amorphous InGaZnO4, Ga atom (bonded to 4 O; 4.00 Å from the defect) at an O vacancy (charge +2; the missing O was bonded to 3 In and 1 Zn; nearest metals Zn at 1.7 Å, In at 2.2 Å, In at 2.3 Å, Ga at 3.1 Å and Ga at 3.3 Å) by LAK on r2SCAN geometries (remark: such values missed their lab check; a learned potential made the glass; includes a lasting rearrangement of the glass) => ⁷¹Ga NMR quadrupolar coupling parameter C_Q 22.9 MHz